Computed values

With r2SCAN+rVV10, we obtain for the reaction Y-O + NH3 → Y-NH2 + H-O of one molecule with one Y-O bond in glassy Y₂O₃ (at a typical 2.21 Å Y–O bond (attacked Y with CN = 6 to O, leaving O bound to 4 Y, angles 94°, 106° and 132° to the bond), bare site without the molecule) (remark: a learned potential made the glass) a Bader effective charge of the Y being attacked of 2.18 e and a Bader charge on the leaving O atom of -1.44 e.